Ta2IrO6 (P-3m1)
functional: DFT (LDA)
formation energy: -2.39 eV atom⁻¹

La2Au3Al4Ge (P-4m2)
functional: LAK
remark: doubtful: it includes the strain energy of another functional's geometry
formation energy: -0.72 eV atom⁻¹

CoMoSe4 (P2/c)
functional: PET-OMat-S (machine-learned potential)
formation energy: -0.28 eV atom⁻¹

PbMgSe2 (Pmmn)
functional: r²SCAN+rVV10
formation energy: -0.93 eV atom⁻¹

Nb3B4 (Immm)
functional: RPA@r²SCAN
formation energy: -0.82 eV atom⁻¹

BiVO4 (Cmcm)
functional: DFT-r2SCAN
formation energy: -2.09 eV atom⁻¹

In2BiTe (P4/mmm)
functional: PET-OMat-S (machine-learned potential)
formation energy: -0.13 eV atom⁻¹

Tl2PdF3Br (Amm2)
functional: DFT-r2SCAN
formation energy: -1.48 eV atom⁻¹

TiPt3S8 (C2/m)
functional: r²SCAN+rVV10
formation energy: -0.75 eV atom⁻¹

CaMg5Ga2 (Immm)
functional: PET-OMAD-S (machine-learned potential)
formation energy: -0.19 eV atom⁻¹

NaGaAsH (P63mc)
functional: SCAN
remark: doubtful: it includes the strain energy of another functional's geometry
formation energy: -0.40 eV atom⁻¹

Mg2CdSnSe4 (Pmm2)
functional: MACE-MPA-0 (machine-learned potential)
formation energy: -0.82 eV atom⁻¹

Fe3Rh2 (P4/mmm)
functional: DFT-HSE06
formation energy: -0.47 eV atom⁻¹

Mn5B2Si (I4/mcm)
functional: DFT-PBEsol
formation energy: -0.45 eV atom⁻¹

Hf4TeS (Amm2)
functional: PET-OMAD-S (machine-learned potential)
formation energy: -0.75 eV atom⁻¹

V6AlSn (P3)
functional: DFT-PBEsol
formation energy: -0.13 eV atom⁻¹

InGaSTe (R3m)
functional: TM
remark: doubtful: it includes the strain energy of another functional's geometry
formation energy: -0.42 eV atom⁻¹

Pb7S2SeTe4 (R3m)
functional: vdW-DF-C09
remark: doubtful: it includes the strain energy of another functional's geometry
formation energy: -0.52 eV atom⁻¹

TiTa4Hf5 (P4/mmm)
functional: DFT-r2SCAN
formation energy: 0.20 eV atom⁻¹

Pt10AlGaAs2 (I4/mmm)
functional: BEEF-vdW
formation energy: -0.41 eV atom⁻¹

HfRuRhIn (P-43m)
functional: BLYP
remark: doubtful: it includes the strain energy of another functional's geometry
formation energy: -0.54 eV atom⁻¹

Cs3InF6 (I4/mmm)
functional: vdW-DF-cx
remark: doubtful: it includes the strain energy of another functional's geometry
formation energy: -2.96 eV atom⁻¹

MnAg3 (Pm-3m)
functional: SCAN+rVV10
remark: not the ground state
formation energy: 0.06 eV atom⁻¹

In4Al2NAs5 (P3m1)
functional: vdW-DF-cx
remark: doubtful: it includes the strain energy of another functional's geometry
formation energy: -0.22 eV atom⁻¹